Simulation summary

With DFT (r2SCAN), we obtain for PtNi<sub>5</sub> [P-6m2] a density of 11.58 g/cm3, a mean NN distance of 2.459 angstrom, an a of 2.577 angstrom, a unit cell dimension c of 12.18 angstrom and a mean distance between the platinum site and the 12 closest atoms of 2.627 angstrom.
Calculations on Ge<sub>5</sub>Si [I-4m2] (biaxial ε<sub>∥</sub> = +1.6%, (001) plane) with hybrid DFT (HSE06) yield a computed bandgap of 0.81 eV.
With DFT (r2SCAN), we obtain for BaPt<sub>3</sub>Cu<sub>2</sub> [P6/mmm] a ρ(300 K) of 19.0 micro-ohm cm.
Calculations on NbCo<sub>4</sub>Ag [F-43m] with vdW-DF yield a DOS near E<sub>F</sub> (about ±0.2 eV) of 1.492 states/eV per atom, a spin polarisation near the Fermi level of -62.92 % and a maximum site-projected spin moment of 1.173 μB.